Computed values

| formula | space group | system | theory | remark | result |
|---|---|---|---|---|---|
| BaIrF6 | R-3m | +1.5% biaxial strain in the (11-20) plane | SevenNet-l3i5 (machine-learned potential) | - | min. optical phonon freq. at Γ (imag. as negative) 19.52 cm^-1 |
| InHBr | Immm | - | DFT-r2SCAN | doubtful: it relaxed to a cell whose proportions differ from the given one's by over 8% | min. optical phonon freq. at Γ (imag. as negative) 22.90 cm^-1; mean clamped-ion dielectric constant 3.906; long-wavelength index of refraction (isotropic average) 1.976 |
| MgVGe | No. 129 | - | PET-MAD-S 1.6 (machine-learned potential) | - | min. optical phonon freq. at Γ (imag. as negative) 132.1 cm^-1 |
| BaMg₆Al₂ | No. 123 | - | DFT-PBEsol | - | min. optical phonon freq. at Γ (imag. as negative) 95.40 cm^-1; phonon-limited basal-plane resistivity at 300 K 13.96 μΩ-cm; phonon resistivity ρ_ph parallel to c at T = 300 K 13.70 μΩ-cm; electron-phonon coupling strength λ 0.303; mean free path l_e of conduction electrons at 300 K 12.74 nm |
| CaMg₂In₂N₄ | No. 8 | - | DFT-PBEsol | - | min. optical phonon freq. at Γ (imag. as negative) 74.38 cm^-1 |
| Ag₃Cd₂BiO₆ | No. 12 | -2% biaxial strain in the (010) plane | MACE-MPA-0 (machine-learned potential) | - | min. optical phonon freq. at Γ (imag. as negative) 29.95 cm^-1 |
| Ni₂AuIn | No. 123 | - | HSE12s | - | min. optical phonon freq. at Γ (imag. as negative) 101.1 cm^-1 |
| BaMg₄Ga₂Al | No. 123 | - | DFT-HSE06 | - | min. optical phonon freq. at Γ (imag. as negative) 83.70 cm^-1 |